Simulation summary

K3Zn4F12 (Im-3m)
functional: r2SCAN meta-GGA
permittivity at 633 nm (ε1): 1.2
permittivity at 633 nm (ε2): 0.32

Na2VO2(PO4) (P2_1/c)
functional: r2SCAN meta-GGA
bulk modulus: 28 GPa

Cs3HoSc2Te6 (C2/m)
functional: r2SCAN+rVV10
electron mass (along a): 0.50 m_e
electron mass (along b): 0.50 m_e
electron mass (normal to the ab plane): 0.76 m_e

RbTb2Ag3Te5 (Cmcm)
functional: r2SCAN+rVV10
distance to the next valence band: 0.11 eV

AgTi4(PO4)6 (P-1)
functional: r2SCAN meta-GGA
volume: 12.8 Å³/atom

Y3Zn3Al (C2/m)
functional: r2SCAN meta-GGA
width of hyperbolic range: 0.00 eV
mean interband ε2 from 800 to 2500 nm: 42

Ca2Ir3Sn (R-3m)
functional: r2SCAN meta-GGA
mean Bader basin volume (Ca): 12.8 Å³
mean Bader basin volume (Ir): 23.5 Å³
mean Bader basin volume (Sn): 18.8 Å³

Na2Sc2NpSe6 (C2/m)
functional: r2SCAN+rVV10
electrons per atom (filled shells, Sc 3d): 1.6
electrons per atom (filled shells, Np 6d): 2.4
electrons per atom (filled shells, Np 5f): 4.0
band centre from the valence band top (filled shells, Np 5f): -0.48 eV
electrons per atom (filled shells, Se 4p): 4.7
band centre from the valence band top (filled shells, Se 4p): -1.75 eV

Cs2KPaSe4 (P2/m)
functional: r2SCAN+rVV10
energy above hull: 0.0 meV/atom
cohesive energy: 4.10 eV/atom
density: 4.98 g/cm³
formation energy with spin-orbit coupling: -1.590 eV/atom

Ra2Sr2Sb2O (I4/mmm)
functional: r2SCAN+rVV10 shifted to the HSE06 gap
refractive index at 589 nm (across c): 3.14
refractive index at 589 nm (along c): 3.17

MnCoPt6 (C2/m)
functional: r2SCAN meta-GGA
mean Bader basin volume (Mn): 9.6 Å³
mean Bader basin volume (Co): 10.0 Å³
mean Bader basin volume (Pt): 16.5 Å³

BaCa3Si10O6N12 (P1)
functional: r2SCAN meta-GGA
elastic constant (C44): 30.2 GPa
elastic constant (C55): 57.8 GPa
elastic constant (C66): 127 GPa
elastic constant (C14): -12.7 GPa
elastic constant (C15): -14.8 GPa
elastic constant (C16): 9.7 GPa

WMo2Cr3 (Cmmm)
functional: r2SCAN meta-GGA
nearest neighbours (Mo–Cr): 2.60 Å
nearest neighbours (W–Cr): 2.61 Å

Y2AgSe (R-3m)
functional: r2SCAN+rVV10
states at the Fermi level: 0.62 per eV per atom

ScAgGa2 (Cmcm)
functional: r2SCAN meta-GGA
field gradient Vzz (Ga): 3.09 ×10²¹ V/m²
field gradient's asymmetry (Ga): 0.15
quadrupole coupling size (Ga): 12.8 MHz
highest NQR line (Ga): 6.42 MHz

Ac(CN2)Br (P2_1/m)
functional: HSE06 hybrid DFT
theoretical band gap: 4.94 eV

La2AuZn2 (C2/m)
functional: r2SCAN meta-GGA
resistivity times mean free path along worst axis: 33.4 ×10⁻¹⁶ Ω m²

SrPuF5 (C2/c)
functional: r2SCAN meta-GGA
energy above hull: 61 meV/atom
cohesive energy: 5.50 eV/atom
density: 6.91 g/cm³
formation energy with spin-orbit coupling: -4.138 eV/atom

MnFeTi2O6 (P1)
functional: r2SCAN+U shifted to the HSE06 gap
refractive index at 589 nm (nearly perpendicular to the ab plane): 2.35
refractive index at 589 nm (at 29° from b): 2.49
refractive index at 589 nm (at 3° from a): 2.50

Dion–Jacobson RbSr2Nb3O10
functional: r2SCAN meta-GGA
gap slope with pressure: -1.7 meV/GPa
theoretical gap slope with log volume: 0.15 eV
hydrostatic bulk modulus: 91.9 GPa

Pd2Au2Zn3 (C2/m)
functional: r2SCAN meta-GGA
resistivity times mean free path along worst axis: 15.0 ×10⁻¹⁶ Ω m²

NbCoRu (C2/m)
functional: r2SCAN meta-GGA
nearest neighbours (Co–Ru): 2.59 Å
nearest neighbours (Nb–Co): 2.59 Å
nearest neighbours (Nb–Ru): 2.66 Å

HfMn2Pt9 (P4/mmm)
functional: r2SCAN meta-GGA
net moment: 0.78 μB/atom

ScFe3C (Pm-3m)
functional: r2SCAN meta-GGA
reflectance (450 nm): 39 %
reflectance (550 nm): 43 %
reflectance (633 nm): 44 %
reflectance (650 nm): 44 %

Mg5Rh2Zn5 (C2/m)
functional: r2SCAN meta-GGA
states at the Fermi level per eV per atom of its element (Rh 4d): 0.52
states at the Fermi level per eV per atom of its element (Zn 3d): 0.007

Sc7Ni2S2 (Imm2)
functional: r2SCAN meta-GGA
log moment slope with log volume: 3.07
hydrostatic bulk modulus: 87.6 GPa

BiIn2GaS6 (C2/c)
functional: r2SCAN+rVV10
nearest neighbours (Ga–S): 2.27 Å
nearest neighbours (In–S): 2.47 Å
nearest neighbours (Bi–S): 2.80 Å

YRuPd2Ga4 (R-3m)
functional: r2SCAN meta-GGA
electrons per atom (filled shells, Y 4d): 2.1
band centre from the Fermi level (filled shells, Y 4d): -2.20 eV
electrons per atom (filled shells, Ru 4d): 7.6
band centre from the Fermi level (filled shells, Ru 4d): -2.50 eV
electrons per atom (filled shells, Pd 4d): 9.2
band centre from the Fermi level (filled shells, Pd 4d): -3.91 eV

BaMgCrF7 (P21/c)
functional: HSE06 hybrid DFT
sizes of the largest moments within atomic spheres (Cr): 2.40 μB

La12Cu10O31 (C2)
functional: r2SCAN meta-GGA
mean Bader charge (La): 2.14 e
mean Bader charge (Cu): 1.16 e
mean Bader charge (O): -1.20 e

CaGeSe2 (Pm)
functional: r2SCAN+rVV10
electron mass (along b): 0.21 m_e
electron mass (at 5° from a): 0.24 m_e
electron mass (at 5° from the normal to the ab plane): 1.2 m_e

CaLaPtAu (F-43m)
functional: r2SCAN meta-GGA
electrons per atom (filled shells, Au 5d): 9.7
band centre from the Fermi level (filled shells, Au 5d): -4.97 eV